Calculated properties

Crystal & Symmetry & Functional & Result \\
\hline
titanium molybdenum germanide Ti4MoGe3 & I4/mcm, no. 140 & DFT-r2SCAN & computed electronic band gap 0.00 eV \\
MgZrBi2 intermetallic & P4/mmm, no. 123 & r²SCAN+rVV10 & ratio of absorption cross-section to particle volume for a small sphere suspended in water at wavelengths of 400 to 700 nm 15 μm²/μm³; ratio of absorption cross-section to particle volume for a small sphere suspended in water at wavelengths of 700 to 1350 nm 5.2 μm²/μm³ \\
NaHg & Cmcm & DFT-r2SCAN & L* value 84; a* 8; colour coordinate b* 40; CIE 1976 a,b chroma 41 \\
Sc3AgGa2 intermetallic & P-3m1, no. 164 & DFT-r2SCAN & Ag-site Vzz 0.26 ×10²¹ V/m²; asymmetry parameter of the electric field gradient at Ag 0.00 \\